r2SCAN+rVV10 gives wurtzite-structure GaN containing 4.17 at.% magnesium and 2.08 at.% niobium relative to total cations (0 GPa, Ga<sub>45</sub>Mg<sub>2</sub>NbN<sub>48</sub> quasirandom supercell, single configuration) a mean Born effective charge of nitrogen at right angles to the c axis of -2.64 e and an average Born effective charge of N along the c axis of -2.78 e.
HSE06 gives monoclinic (P21/c) HfO2 with La on 6.25% of the cation sites and compensating vacancies on 1.56% of the O sites (stress-free, one quasi-random Hf30La2O63 cell) a mean static dielectric constant at fixed strain of 17.9, a lowest principal clamped static permittivity ε^S of 15.3, an intermediate principal clamped static permittivity ε^S of 18.5 and a highest principal static relative permittivity at constant strain of 19.8.
r2SCAN+rVV10 gives one H2O molecule in amorphous AlN (at one cell's lowest site, centred 2.48 Å from the nearest atom of the undisturbed glass, closest contact H to N 1.62 Å) (remark: not checked against measurements; a learned potential made the glass; bonds of the glass change; for the intact gas, which may also react with the glass) a binding energy of the dissolved species in the host (free gas as zero, negative if bound) of -0.31 eV and a zero-point energy correction to the solution energy of 0.09 eV.
LAK on r2SCAN geometries predicts that an O atom (bonded to 3 In and 1 Zn; 2.75 Å from the defect) at an O vacancy (charge +2; the missing O was bonded to 3 In and 1 Zn; nearest metals Zn at 1.7 Å, In at 2.2 Å, In at 2.3 Å, Ga at 3.1 Å and Ga at 3.3 Å) in amorphous InGaZnO4 (remark: such values missed their lab check; a learned potential made the glass; includes a lasting rearrangement of the glass) has a ¹⁷O quadrupole coupling constant (C_Q) of 3.12 MHz.
ωB97M-V//r2SCAN+rVV10 with a CCSD(T) cluster correction gives the reaction O-H* + TiI4 → O-TiI3* + HI on methylated amorphous SiO<sub>2</sub> as a model for SiOCH, with 2.8 Si–CH<sub>3</sub> nm⁻² and 1.4 OH nm⁻² (1.45 nm² of surface per supercell) (remark: not checked against measurements; one patch of a glass that a learned potential made; the slab may have a lower form) a reaction energy to the adsorbed products, relative to the separated reactants of -0.82 eV, a reaction energy from the separated reactants to the separated products of -0.58 eV and an energy cost of desorbing the volatile by-product of 0.24 eV.
r2SCAN+rVV10 predicts that the reaction [C5H9O2]* + Hf(NMe2)4 → NMe2* + [C5H9O2]Hf(NMe2)3* (Hf(NMe2)4 = tetrakis(dimethylamido)hafnium) at a full inhibitor layer of pivalic acid (bound by tBuCOOH → C5H9O2* + ½ H2; 3.4 per nm²), less one molecule per cell, on clean copper (111) surface (1.48 nm² of surface per supercell) (remark: not checked against measurements; a product has no bond to the surface, and might desorb) has a reaction energy to the adsorbed products, relative to the separated reactants of -1.57 eV.
rev-vdW-DF2 predicts that Mo(NMe2)4 adsorbed on TiN(111), with a full layer of O in the places of the next N (1.08 intact molecules per nm²) (remark: not checked against measurements; an idealized termination; a bond of the surface opens) has an adsorption energy (negative if bound) of -1.46 eV.
scalar-relativistic ωB97M-V predicts that a two-atom system of uncharged Br and Hf in free space (lowest-lying state found, measured from the free-atom dissociation limit) (remark: not checked against measurements; lacks spin-orbit coupling, which matters here) has a pair interaction energy at an interatomic distance of 1.8 Å of 3.053 eV, a pair interaction energy at an interatomic distance of 2 Å of -1.792 eV and a pair interaction energy at an interatomic distance of 2.2 Å of -3.762 eV.
r2SCAN with HSE06 band edges gives a tungsten-for-tantalum substitution in B-tantalum(V) oxide (remark: a charge may not be stable) a lowest stable charge state q of -3 e.
r2SCAN+rVV10 gives the reaction C (second layer) + Si (top layer) → C (top layer) + Si (second layer) (direct exchange between the top two layers; the two bonded atoms swap places directly, with no adatom or vacancy to help) on clean Si(001)-(2×1) surface (slab model with a 2.36 nm² lateral cell) (remark: not checked against measurements; a bare dimer is flat rather than buckled in some state) an energy of the products relative to the reactants of -0.56 eV and a reaction energy to the product, at the best site found of -0.65 eV.
LAK on r2SCAN geometries gives an O atom (neighbours Ga at 1.84 Å (which has 5 O), Ga at 1.87 Å (5 O), In at 2.19 Å (6 O); H at 2.29 Å; 2.29 Å from the defect) at interstitial H (charge 0; as H on metal; nearest metals Ga at 2.0 Å, Ga at 2.7 Å, Ga at 2.8 Å, Ga at 3.0 Å and Ga at 3.1 Å) in amorphous In-Ga oxide (In:Ga = 1:2) (remark: a learned potential made the glass; this form is never the stable one in HSE06) an integrated s spin density within the atom's PAW sphere of 0.003 electrons and an atomic p spin population (PAW sphere) of 0.046 electrons.
ωB97X-D3(BJ) gives Sn(CH<sub>3</sub>)<sub>4</sub> + SiH<sub>4</sub> → Sn(SiH<sub>3</sub>)(CH<sub>3</sub>)<sub>3</sub> + CH<sub>4</sub> (silylation, gas phase) an interatomic distance R(Sn-Si) of the newly created bond in the first product of 2.54 Å, a first-product Mayer bond order for the newly created Sn–Si bond of 0.88, a net atomic charge of Sn in the first product by Hirshfeld partitioning of 0.41 e, a H-C distance (new bond, second product) of 1.10 Å and a H–C Mayer bond order in the second product (new bond) of 1.00.